DFT results

According to hybrid DFT (HSE06), a Fr4TlBr5(110) slab (space group I4, tetragonal) (16.0 Å thick) (remark: doubtful: it includes the strain energy of another functional's geometry) has a surface energy per unit area of 0.12 J/m^2.
At the PBEsol+SOC level, a PuPd2Si2(100) slab (space group I4/mmm, tetragonal) (4.0 Å thick) (remark: not the ground state) shows a surface energy per unit area of 1.68 J/m^2.
According to r²SCAN+D4, a Cs2TeCl4Br2(100) slab (space group I4/mmm, tetragonal) (3.8 Å thick) has a surface energy per unit area of 0.16 J/m^2.
At the PET-OMat-S (machine-learned potential) level, a Co4PtNi8(100) slab (space group C2/m, monoclinic) (7.8 Å thick) shows a surface energy per unit area of 2.44 J/m^2.
According to hybrid DFT (HSE06), a TiMo2(110) slab (space group I4/mmm, tetragonal) (4.4 Å thick) (remark: doubtful: it includes the strain energy of another functional's geometry) has a surface energy per unit area of 2.78 J/m^2.
According to BEEF-vdW, the (110) surface of Co5CuGa4 (space group P4/mmm) (8.0 Å film) (remark: doubtful: it includes the strain energy of another functional's geometry) has a surface energy per unit area of 1.49 J/m^2.
At the DFT (r2SCAN) level, a Pt4Si(100) slab (space group P4/nmm, tetragonal) (7.9 Å thick) shows a surface energy per unit area of 1.82 J/m^2.
According to EAM (force field), an Ag4Al7(100) slab (space group C2/m, monoclinic) (9.1 Å thick) has a surface energy per unit area of 1.03 J/m^2.
At the DFT (PBEsol) level, a Ta8Ni(100) slab (space group I4/mmm, tetragonal) (9.5 Å thick) shows a surface energy per unit area of 3.06 J/m^2.
At the SevenNet-l3i5 (machine-learned potential) level, a TlHfS2F(010) slab (space group P21/m, monoclinic) (7.3 Å thick) shows a surface energy per unit area of 0.32 J/m^2.
According to SevenNet-0 (machine-learned potential), a marcasite iron disulfide(100) slab (space group Pnnm, orthorhombic) (4.4 Å thick) has a surface energy per unit area of 1.73 J/m^2.
According to DFT (PBEsol), a CaAg2In(110) slab (space group Fm-3m, cubic) (7.3 Å thick) has a surface energy per unit area of 0.77 J/m^2.